Computed values

EAM (force field) run on NiTa5 [C2/m, monoclinic] finished: frequency of the lowest Γ-point optical mode (negative values denote imaginary frequencies) = 55.17 1/cm
PET-MAD-S 1.6 (machine-learned potential) run on As4Au4Sr [I4/m, tetragonal] finished: frequency of the lowest Γ-point optical mode (negative values denote imaginary frequencies) = 47.50 1/cm
MACE-MPA-0 (machine-learned potential) run on AlCuO2 [I-42d, tetragonal] finished: frequency of the lowest Γ-point optical mode (negative values denote imaginary frequencies) = 51.98 1/cm
DFT (PBEsol) run on LaLuO3 [P3m1, trigonal], -1.5% uniaxial strain along [11-20] finished: frequency of the lowest Γ-point optical mode (negative values denote imaginary frequencies) = 98.23 1/cm, relative permittivity ε_r (electronic contribution, averaged over directions) = 4.775, n_∞ (orientational average) = 2.185
DFT (PBEsol) run on CuIrLa [Imma, orthorhombic] finished: frequency of the lowest Γ-point optical mode (negative values denote imaginary frequencies) = 80.89 1/cm
DFT (PBEsol) run on Co2Mo3Ni [P-6m2, hexagonal] finished: frequency of the lowest Γ-point optical mode (negative values denote imaginary frequencies) = 74.53 1/cm
PET-OMat-S (machine-learned potential) run on Sc2Si4Y [Immm, orthorhombic] finished: frequency of the lowest Γ-point optical mode (negative values denote imaginary frequencies) = 120.8 1/cm
SevenNet-0 (machine-learned potential) run on FeGe2RhSr2 [P-4m2, tetragonal] finished: frequency of the lowest Γ-point optical mode (negative values denote imaginary frequencies) = 62.27 1/cm
PET-MAD-S 1.6 (machine-learned potential) run on Si [C2/m, monoclinic], +3.6% biaxial strain in the (010) plane finished: frequency of the lowest Γ-point optical mode (negative values denote imaginary frequencies) = 127.6 1/cm
DFT (PBEsol) run on Ag2ZnSi2 [C2/m] finished: frequency of the lowest Γ-point optical mode (negative values denote imaginary frequencies) = 47.72 1/cm
DFT (PBEsol) run on HfPt6Ge6 [P6/mmm] finished: frequency of the lowest Γ-point optical mode (negative values denote imaginary frequencies) = -91.82 1/cm
SevenNet-l3i5 (machine-learned potential) run on Co6Ge2NiSi2 [P3m1, trigonal] finished: frequency of the lowest Γ-point optical mode (negative values denote imaginary frequencies) = 55.00 1/cm
PET-OMAD-S+D3(BJ) (machine-learned potential) run on Br2I2Sn [C2/c, monoclinic] finished: frequency of the lowest Γ-point optical mode (negative values denote imaginary frequencies) = 22.11 1/cm
DFT (PBEsol) run on In6O12SSr4 [I-43m, cubic] finished: frequency of the lowest Γ-point optical mode (negative values denote imaginary frequencies) = 32.91 1/cm, relative permittivity ε_r (electronic contribution, averaged over directions) = 3.350, n_∞ (orientational average) = 1.830, birefringence (n_e − n_o) = 0.000
MACE-MPA-0 (machine-learned potential) run on Ag2GaPdSc4 [R-3m, rhombohedral] finished: frequency of the lowest Γ-point optical mode (negative values denote imaginary frequencies) = 49.60 1/cm
SevenNet-l3i5 (machine-learned potential) run on Ba2MgN6Si6O6 [R-3] finished: frequency of the lowest Γ-point optical mode (negative values denote imaginary frequencies) = 59.01 1/cm